Calculated properties

With r2SCAN ΔSCF on r2SCAN+rVV10 geometries, we obtain for a Cl atom (bonded to Ta; Cl-Ta 2.25 Å) of intact adsorbed TaCl5 on amorphous SiO2 surface at a coverage of 4.1 Si-CH3 groups per nm² (adsorbate coverage of 0.69 per nm²) (remark: its lab check passed, but had no case like this; one small patch, and a learned potential made the glass) a core-level Cl 2p3/2 binding energy (from the vacuum level of the adsorbate-free surface, calibrated to one measured line) of 204.89 eV.
With CCSD(T)//ωB97X-D3(BJ), we obtain for gaseous SiH2(NH2) (name: amidodihydridosilicon) (remark: not checked against measurements) a vertical ionization energy of 7.54 eV, an adiabatic ionization energy of 6.66 eV, a vertical electron affinity of 0.25 eV, an adiabatic electron affinity of 0.99 eV and an anion vertical detachment energy of 1.71 eV.
With DFT-r2SCAN, we obtain for GaN (wurtzite), Mg content 4.17% and Hf content 4.17% of cation sites (unstressed, one Ga44Mg2Hf2N48 SQS, +P to −P along the lowest unconstrained path located, 48 f.u. switched) (remark: not checked against measurements) a switching barrier of 108.2 meV per formula unit.
With PBEsol + Kubo-Greenwood, we obtain for chemical (antisite) disorder in Pd2Al3 (P-3m1) (direction-averaged, atomic motion neglected, long-range order 0.00, ordered limit 1, random limit 0) (remark: not checked against measurements; the lattice partly rebuilt itself on relaxing; a cell changed shape, which a film might not allow; not fully relaxed) a residual resistivity of 113 μΩ cm.
Calculations on H3PO4-induced Si–O bond scission in Si(CH3)2F–OSiH3 (low-k OSG cluster model) in water (3 additional explicit water molecules, 1 M etchant, associative mechanism) with PBE0-D3(BJ)/SMD//B3LYP-D4 (remark: this method missed its lab check) yield a Gibbs energy of the reactant complex relative to the separated reactants (25 °C) of 25.0 kJ/mol, a Gibbs energy of the intermediate relative to the separated reactants (adduct, 25 °C) of 78.3 kJ/mol, a Gibbs energy of the second transition state relative to the separated reactants (Si-O breaks and 3 H transfers, 25 °C) of 82.4 kJ/mol and a Gibbs energy of the product complex relative to the separated reactants (25 °C) of 17.3 kJ/mol.
Calculations on bismuth ad-atom on a free-standing InSe sheet one layer thick with r2SCAN+rVV10 (remark: not checked against measurements) yield a formation energy when neutral (from solid Bi) of 2.27 eV.
With r2SCAN-D4//rev-vdW-DF2, we obtain for Ru(GeCl3)2(CO)4(s) (molecular solid, space group P21, 4 formula units in the primitive cell) (remark: the same calculation in rev-vdW-DF2 missed its lab check on differences between like compounds) a static sublimation energy (no vibrations) of 101.0 kJ/mol, a sublimation enthalpy at 298 K (estimated as the static energy minus 2RT) of 96.0 kJ/mol and a D4 dispersion part of the static sublimation energy of 60.7 kJ/mol.
Calculations on Pd substituting for Ti at the I2 intrinsic stacking fault on (0001) in Ti (P6_3/mmc) with DFT-r2SCAN (remark: this method probably overstates the magnetism) yield a distance from Pd to its nearest atom (on the site nearest the fault plane) of 2.886 Å, a distance from Pd to its nearest atom (far from the fault) of 2.845 Å and a relaxation volume (far from the fault) of -4.1 Å³.
Calculations on a Zn atom (bonded to 4 O; 3.73 Å from the defect) at interstitial H (charge -1; as H on metal; nearest metals In at 1.8 Å, In at 2.3 Å, In at 2.4 Å, Zn at 2.7 Å and In at 3.4 Å) in amorphous indium gallium zinc oxide with an atomic ratio of In:Ga:Zn = 5:1:3 with DFT-r2SCAN (remark: not checked against measurements; a learned potential made the glass; usually not the lowest form at this charge; includes a lasting rearrangement of the glass; without the cell's charged background, about 0.2 eV higher per unit of positive charge; with the core hole its sign may differ) yield an initial-state Zn 1s binding-energy shift (relative to its element's mean in the defect-free film) of -0.22 eV and an initial-state Zn 1s binding-energy shift (relative to the same atom without the defect) of -0.09 eV.
With r2SCAN ΔSCF on r2SCAN+rVV10 geometries, we obtain for an O atom (bonded to Ru, and to 3 Rh of the surface) of intact adsorbed RuO4 on bare Rh(111) slab (adsorbate coverage of 1.01 per nm²) (remark: not checked against measurements; partly dissociated, with a bond stretched by over 18%; at best metastable, as a reacted form is lower) a core-level O 1s binding-energy shift (relative to O bonded to Ru in gaseous RuO4, after adding the adsorbate-free surface's work function) of -4.48 eV, an initial-state part of the O 1s shift (relative to O bonded to Ru in gaseous RuO4, after adding the adsorbate-free surface's work function) of -0.88 eV and a final-state (screening) part of the O 1s shift (relative to O bonded to Ru in gaseous RuO4, after adding the adsorbate-free surface's work function) of -3.60 eV.
Calculations on Si(nPr)Cl3 adsorbed on bare monoclinic WO3(001) (coverage 0.92 per nm², reacted: split into SiC3H7Cl2 (on O and W) and Cl (on W), 1 Si-Cl bond opened) with ωB97M-V//r2SCAN+rVV10 (remark: not checked against measurements; other products may be lower) yield a reactive adsorption energy from the gas (negative if exothermic) of -1.24 eV.
Calculations on the vapor-phase conversion of NbF5 to Nb(CH3N(CH3)NH)F4 by protonolysis with (CH3)2NNH2 (byproduct HF) with ωB97M-V//ωB97X-D3(BJ) (remark: this method missed its lab check on activation energies; the saddle lies below the separated products) yield an activation enthalpy at 298 K (from separated reactants, singlet path) of -2.5 kJ/mol.